SrRhIrGa2 (space group I-4m2) by r2SCAN => ε″ (interband, 3 eV) 10, ε″ (interband, 5 eV) 5.6
SrPdSb3 (space group Pbcm) by r2SCAN+rVV10 => Sr 4d PDOS at EF (states/eV/Sr atom) 0.33, Pd 4d PDOS at EF (states/eV/Pd atom) 0.32, Sb 5s PDOS at EF (states/eV/Sb atom) 0.052, Sb 5p PDOS at EF (states/eV/Sb atom) 0.44
NaCd2AlO4 (space group I-42m) by r2SCAN => Cd 4d electron count per atom (filled states) 9.9, barycentre of the filled part of the Cd 4d band referenced to the valence band edge Ev -6.32 eV, Al 3p electron count per atom (filled states) 0.8, barycentre of the filled part of the Al 3p band referenced to the valence band edge Ev -2.86 eV, O 2p electron count per atom (filled states) 5.3, barycentre of the filled part of the O 2p band referenced to the valence band edge Ev -1.83 eV
K2RaF4 (space group I4_1/amd) by r2SCAN => mh (∥ ab) 1.6 m0